| formula | symmetry | system | method | remark | result |
|---|---|---|---|---|---|
| orthorhombic CaY2S4 | Pnma | holes | r²SCAN+SOC | - | S (300 K, doping 1e+18 cm⁻³) 511 uV/K; S (300 K, doping 1e+19 cm⁻³) 315 uV/K; S (300 K, doping 1e+20 cm⁻³) 134 uV/K; S (300 K, doping 1e+21 cm⁻³) 30 uV/K |
| Mg2TaN3 | C2/c | holes | r²SCAN+SOC | - | peak τ-scaled power factor σS²/τ at 600 K under the constraint abs(S) ≥ 100 μV K⁻¹ 10 ×10¹⁰ W/(m K² s) |
| orthorhombic GdOs2B2 | Fddd | - | PBEsol | - | resistivity ρa at T = 300 K 140 μΩ cm; ρb(300 K) 49 μΩ cm; resistivity parallel to c at 300 K 46 μΩ cm |
| ThOTe | P4/nmm | - | r²SCAN+rVV10 | - | vibrational free energy at 50 K 35 meV per atom; vibrational free energy at 100 K 30 meV per atom; vibrational free energy at 200 K 11 meV per atom; vibrational free energy at 298 K -19 meV per atom; vibrational free energy at 600 K -152 meV per atom; vibrational free energy at 1000 K -387 meV per atom |
| tetragonal ordered Hf0.25Zr0.75O2 | I-42m | holes | r²SCAN+SOC | - | S (300 K, doping 1e+18 cm⁻³) 770 uV/K; S (300 K, doping 1e+19 cm⁻³) 572 uV/K; S (300 K, doping 1e+20 cm⁻³) 375 uV/K; S (300 K, doping 1e+21 cm⁻³) 189 uV/K |
| cubic ordered Hg0.25Cd0.75Te | P-43m | - | r²SCAN+SOC | The undoped crystal's own electrons and holes change the coefficient by 10 μV/K or more up to 10¹⁸ per cm³ at 600 K and up to 10¹⁹ at 900 K, and the second set's often at heavier doping and lower temperature too. Those values, of which some even have their sign reversed, hang on the gap, and on giving electrons and holes the same relaxation time. r2SCAN usually makes a gap too narrow. HSE06 gives these bands a gap of 0.82 eV | undoped Seebeck coefficient at 300 K in the density-of-states scattering model -792 uV/K; undoped Seebeck coefficient at 600 K in the density-of-states scattering model -384 uV/K; undoped Seebeck coefficient at 900 K in the density-of-states scattering model -251 uV/K |
| Ba2CaSnSe4 | P2/m | - | r²SCAN+rVV10 and r²SCAN | - | frequency of the strongest IR mode 110 1/cm; IIR of the strongest band 443 km/mol; combined IR intensity of all vibrational modes 2287 km/mol; highest polar LO phonon frequency 213 1/cm |
| AgCr(SO4)2 | C2/m | - | r²SCAN+U | - | heat of formation -1.58 eV/atom |
| AgCdInS3 | Cm | holes | r²SCAN+SOC | The undoped crystal's own electrons and holes change the coefficient by 10 μV/K or more up to 10¹⁸ per cm³ at 600 K and up to 10¹⁹ at 900 K, and the second set's often at heavier doping and lower temperature too. Those values, of which some even have their sign reversed, hang on the gap, and on giving electrons and holes the same relaxation time. r2SCAN usually makes a gap too narrow. HSE06 gives these bands a gap of 1.25 eV | S (600 K, doping 1e+18 cm⁻³) 587 uV/K; S (600 K, doping 1e+19 cm⁻³) 451 uV/K; S (600 K, doping 1e+20 cm⁻³) 254 uV/K; S (600 K, doping 1e+21 cm⁻³) 75 uV/K |
| orthorhombic K2TiO3 | Cmcm | 300 K | r2SCAN | - | median mean free path of heat-carrying phonons 3.0 nm; median heat-carrier speed 3.4 km s⁻¹; median phonon lifetime (heat-carrying modes) 0.70 ps |
| triclinic TeSe3O | P1 | - | HSE06+SOC | - | intrinsic conductivity normalised by the scattering time τ along the axis of highest σ at 900 K 0.00029 ×10¹⁸ per Ω m s; relaxation-time-normalized conductivity at 900 K (undoped, second-highest principal value) 0.00018 ×10¹⁸ per Ω m s; smallest eigenvalue of the σ/τ tensor at zero doping and 900 K 0.00012 ×10¹⁸ per Ω m s |
| HfNb(PO4)3 | R3c | - | r2SCAN | - | electron Fröhlich coupling constant 5.29; electron polaron stabilization energy 491 meV; hole Fröhlich parameter αh 9.28; effective LO phonon energy ħω_LO 86 meV |